According to HISS, C14H14N4O6 (No. 2) (under uniaxial strain of -1.5% in the [100] direction) has a calculated band-gap energy of 4.16 eV.

According to r²SCAN, BaEr2MnO5 (No. 71) has a net spin moment of 1.14 μ_B/atom.

According to rVV10, WV2SnS8 (P2/m) has a K0 of 42 GPa.

At the DD-r²SCANH level, Mg4SSe3 (Amm2) (+2.4% biaxial strain in the (001) plane) shows a calculated band-gap energy of 4.37 eV.

According to GGA-PBEsol, TcPdO4 (No. 14) (biaxially strained by +3% in the (001) plane, cell otherwise fixed) has a calculated band-gap energy of 0.00 eV.

At the rev-vdW-DF2 level, W3VS6Te2 (No. 44) shows a calculated band-gap energy of 0.00 eV.

According to r²SCAN, Ti4SnSiC2 (P-6m2) (+1% uniaxial strain along [11-20]) has a mean ε_trans of -0.219 %.

At the r²SCAN level, Cs2O (No. 58) shows an E − E(R-3m) of 58.37 meV/atom.